When ZrTiBr<sub>3</sub>Cl<sub>3</sub> (P31m, No. 157) is calculated with PBE+D3(BJ), the formation energy is -1.67 eV atom⁻¹.

We ran GGA-PBE on Pt<sub>3</sub>Al (Pm-3m, No. 221) and found that its density of states within about 0.2 eV of the Fermi energy is 0.696 states/eV per atom and its average band velocity magnitude at E<sub>F</sub> is 3.736 10⁵ m/s.

When Mo6CoIr (Pm-3) (-0.75% biaxial strain in the (111) plane) is calculated with PET-OMat-S (machine-learned potential), the strain energy per atom is 1.769 meV per atom and the average in-plane normal stress (+ tensile, − compressive) is -2.555 GPa.

We ran rev-vdW-DF2 on GeScSbTe<sub>4</sub> (R3m, No. 160) (+1.6% equibiaxial strain in (0001)) and found that its cell volume per atom is 30.5 A^3/atom.